Compound	Space group	Case	experiment	Method	Calculated VBM–CBM gap [eV]
monoclinic Pt4GeSi	C2/m	-	-	r2SCAN+SOC	0.0
zinc-blende ZnSe	F-43m	(110) surface, 10.1 Å film	bulk ZnSe (F-43m): band gap 2.58 eV (298 K)	PBE	1.7